1. monoclinic SnPb$_{3}$Se$_{4}$ (space group No. 8): rev-vdW-DF2 (remark: doubtful: the cell and its end members may not have kept one structure) formation energy referenced to the Pnma phases of SnSe and PbSe 6.388 meV atom⁻¹